{"compound": "BiBr₆KMg", "space_group": "P312, No. 149", "method": "PBEsol", "remark": "doubtful", "electron effective mass [m_e]": 0.87}
{"compound": "BeK₃P₂Rb", "space_group": "R3m, No. 160", "method": "PBEsol", "electron effective mass [m_e]": 0.30}
{"compound": "Cs2Ag2HfSe4", "space_group": "C222", "method": "PBEsol", "electron effective mass [m_e]": 0.30}
{"compound": "Al₆As₃P₂Sb", "space_group": "P3m1, No. 156", "method": "PBEsol", "remark": "doubtful", "electron effective mass [m_e]": 0.39}
{"compound": "CsNaLi2Sn2S4", "space_group": "Cm", "method": "r²SCAN", "electron effective mass [m_e]": 0.49}
{"compound": "AgCl₆IrLi₂", "space_group": "P3̄m1, No. 164", "method": "PBEsol", "electron effective mass [m_e]": 1.18}
{"compound": "CdMg₃O₆Zn₂", "space_group": "P3m1, No. 156", "method": "LDA", "electron effective mass [m_e]": 0.28}
{"compound": "LiZn2InO4", "space_group": "I-42m", "method": "r²SCAN+D3(BJ)", "electron effective mass [m_e]": 0.26}
{"compound": "MgZnIn4O8", "space_group": "F-43m", "method": "PBEsol", "electron effective mass [m_e]": 0.21}
{"compound": "BrCl₂K", "space_group": "R3̄m, No. 166", "method": "LDA", "electron effective mass [m_e]": 0.99}
{"compound": "Cl₂Cs₃F", "space_group": "P3̄m1, No. 164", "method": "TASK", "electron effective mass [m_e]": 0.64}
{"compound": "NiZnSn2O6", "space_group": "R3", "method": "AM05", "electron effective mass [m_e]": 0.23}
{"compound": "Al₂B₂GaP₅", "space_group": "Imm2, No. 44", "method": "r²SCAN", "electron effective mass [m_e]": 0.37}
{"compound": "I₄K₂Te", "space_group": "I4/mmm, No. 139", "method": "r²SCAN", "electron effective mass [m_e]": 0.48}
{"compound": "AgCl₆Cs₂Rh", "space_group": "P3̄m1, No. 164", "method": "HSE06", "electron effective mass [m_e]": 1.52}
{"compound": "BaMg₂O₈Sb₂", "space_group": "R3̄, No. 148", "method": "N12", "electron effective mass [m_e]": 0.43}
{"compound": "SSeTe₂W₂", "space_group": "P1, No. 1", "method": "HSE06+D3(BJ)", "electron effective mass [m_e]": 0.49}
{"compound": "AgCuMgSe₄Si", "space_group": "I4̄, No. 82", "method": "LDA", "electron effective mass [m_e]": 0.09}
{"compound": "Cl₅IRb₆", "space_group": "P6̄2m, No. 189", "method": "r²SCAN+rVV10", "electron effective mass [m_e]": 0.42}
{"compound": "Ba₂BiLi₂Sb", "space_group": "P6̄m2, No. 187", "method": "SG4", "electron effective mass [m_e]": 0.31}
{"compound": "F₄LiMgTl", "space_group": "I4mm, No. 107", "method": "rSCAN", "electron effective mass [m_e]": 0.58}
{"compound": "BiInS₃", "space_group": "C2/m, No. 12", "method": "rVV10", "electron effective mass [m_e]": 0.38}
{"compound": "Cs2KCl3", "space_group": "P-3m1", "method": "MS0", "electron effective mass [m_e]": 0.45}
{"compound": "Cs2CaClI3", "space_group": "Immm", "method": "r²SCAN", "electron effective mass [m_e]": 0.58}
{"compound": "MgO₃Ti", "space_group": "C2/m, No. 12", "method": "PBEsol", "remark": "doubtful", "electron effective mass [m_e]": 1.57}
{"compound": "GaAl3PSb3", "space_group": "Cm", "method": "PBEsol+D3(BJ)", "electron effective mass [m_e]": 0.08}
{"compound": "BiLi₃SSe₃", "space_group": "Cm, No. 8", "method": "PBEsol", "remark": "doubtful", "electron effective mass [m_e]": 0.58}
{"compound": "Cs₆OTe₂", "space_group": "Fm3̄m, No. 225", "method": "r²SCAN", "electron effective mass [m_e]": 0.37}
{"compound": "AsBGa₂InP₃", "space_group": "Cm, No. 8", "method": "r²SCAN", "remark": "doubtful", "electron effective mass [m_e]": 0.20}
{"compound": "BaCaO₈W₂", "space_group": "I4̄m2, No. 119", "method": "r²SCAN+rVV10", "electron effective mass [m_e]": 1.07}
{"compound": "ordered ZnTe₀.₂₅S₀.₇₅", "space_group": "Pm, No. 6", "method": "r²SCAN", "electron effective mass [m_e]": 0.21}
{"compound": "Li2Ca2PAs", "space_group": "P-6m2", "method": "HSE06", "electron effective mass [m_e]": 0.46}